La₃Mg₃Pt₂Cu (P6̄2m, No. 189) by r2SCAN → field gradient Vzz (Pt) 27.2 ×10²¹ V/m², field gradient's asymmetry (Pt) 0.00
Na₂SnIr₂S₆ (C2/m, No. 12), Ir-193 Mossbauer data by r2SCAN → quadrupole splitting (Ir) 1.05 mm/s, field gradient Vzz (Ir) 6.66 ×10²¹ V/m², field gradient's asymmetry (Ir) 0.33
Ti₂IrN (R3̄m, No. 166), Ir-193 Mossbauer data by r2SCAN → quadrupole splitting (Ir) -2.59 mm/s, field gradient Vzz (Ir) -16.8 ×10²¹ V/m², field gradient's asymmetry (Ir) 0.00
Ca3N2 (R-3c) by HSE06 with spin–orbit coupling → undoped conductivity over relaxation time (a, 900 K) 0.00034 ×10¹⁸ per Ω m s, undoped conductivity over relaxation time (c, 900 K) 0.00054 ×10¹⁸ per Ω m s
zinc-blende AlP (F-43m) by r2SCAN → largest Pockels coefficient 0.92 pm/V, largest n3r 18.4 pm/V, largest n3r over the permittivity along the field 1.94 pm/V
Pd₆Au₂Zn (C2/m, No. 12), Au-197 Mossbauer data by r2SCAN → quadrupole splitting (Au) -0.18 mm/s, field gradient Vzz (Au) -1.49 ×10²¹ V/m², field gradient's asymmetry (Au) 0.84
wurtzite AlN (P6₃mc, No. 186) by r2SCAN (remark: signs depend on the cell's orientation) → ions' part of the Pockels coefficient (r51) -0.50 pm/V
Mn₂Fe₂IrPtAl₂ (P4̄m2, No. 115) by r2SCAN → field gradient's asymmetry (Mn) 0.10, field gradient Vzz (Ir) 9.35 ×10²¹ V/m², field gradient's asymmetry (Ir) 0.93
Zn(IO₃)₂ (P2₁, No. 4) by r2SCAN → rms displacement along one axis at 298 K (Zn) 0.104 Å, rms displacement along one axis at 298 K (I) 0.092 Å, rms displacement along one axis at 298 K (O) 0.122 Å
Hf5TiFe4 (P4/mmm) by r2SCAN → energy of formation -0.08 eV per atom
ZnIn2TeSe3 (P1) by r2SCAN+rVV10 → rms displacement along one axis at 298 K (Zn) 0.126 Å, rms displacement along one axis at 298 K (In) 0.119 Å, rms displacement along one axis at 298 K (Te) 0.114 Å, rms displacement along one axis at 298 K (Se) 0.115 Å
Ca₆ON₂F₃ (C2/m, No. 12) by r2SCAN → nearest neighbours (Ca–F) 2.33 Å, nearest neighbours (Ca–O) 2.38 Å, nearest neighbours (Ca–N) 2.39 Å
SrLa₂O₄ (Fd3̄m, No. 227), Cr replacing La, at the chemical potential limit most favorable to the defect by r2SCAN with HSE06 band edges → formation energy with Fermi level at valence band top (charge +1) -0.08 eV
CrPt₉Al₂ (P4/mmm, No. 123) by r2SCAN with spin–orbit coupling → magnetic anisotropy constant 1.08 MJ/m³, magnetic anisotropy energy 1.2 meV per magnetic atom
wadsleyite (Mg₂SiO₄) (Imma, No. 74), Cl replacing O, crystallographic site 4e at (0, 0.25, 0.78), synthesis conditions most favoring the defect by r2SCAN with HSE06 band edges (remark: further charges may be stable) → formation energy with Fermi level at valence band top (charge +1) -1.40 eV, formation energy with Fermi level at valence band top (charge 0) 5.14 eV
LaYPdAu (Amm2, No. 38) by r2SCAN → field gradient's asymmetry (La) 0.22
Sr₂InN (P2₁/m, No. 11) by r2SCAN+rVV10 → field gradient Vzz (In) -8.59 ×10²¹ V/m², field gradient's asymmetry (In) 0.08, quadrupole coupling size (In) 160 MHz, highest NQR line (In) 26.7 MHz, field gradient's asymmetry (N) 0.19
CaCrTeO₆ (P3̄1c, No. 163) by r2SCAN → Curie Weiss temperature 5.5 K
Sr₂AuN (Cmcm, No. 63) by r2SCAN with spin–orbit coupling (remark: The undoped crystal's own electrons and holes change the coefficient by 10 μV/K or more up to 10²⁰ per cm³ at 300 K, up to 10²⁰ at 600 K and up to 10²¹ at 900 K, and the second set's often at heavier doping and lower temperature too. Those values, of which some even have their sign reversed, hang on the gap, and on giving electrons and holes the same relaxation time. r2SCAN can close a real gap) → undoped Seebeck coefficient (b, 900 K) -18 μV/K
La₂CrAl₃ (R3̄m, No. 166) by r2SCAN with spin–orbit coupling → orbital moments (spins along c, La) -0.013 μB, orbital moments (spins along a, La) -0.007 μB
Rh₂B (Pnma, No. 62) by r2SCAN → width of hyperbolic range 0.00 eV
P31c Si3N4(10-10) on P3121 GeO2(10-10) by r2SCAN+rVV10 → work of separation 2.46 J/m², shortest distance across 1.62 Å, interface dipole -1.19 eV
Zn₃Sb₄O₆F₆ (I4̄3m, No. 217), p-type conduction by HSE06 with spin–orbit coupling → Seebeck coefficient at 600 K (doping 1e+18 per cm³) 800 μV/K, Seebeck coefficient at 600 K (doping 1e+19 per cm³) 602 μV/K, Seebeck coefficient at 600 K (doping 1e+20 per cm³) 403 μV/K, Seebeck coefficient at 600 K (doping 1e+21 per cm³) 205 μV/K
P6̄2m TaN(101̄0) on a Pmn2₁ Cu₂MgSiS₄(110) substrate by r2SCAN+rVV10 with HSE06 band edges (remark: this method failed a lab check: a barrier's change between two metals on one substrate) → electron barrier 1.43 eV, hole barrier 1.68 eV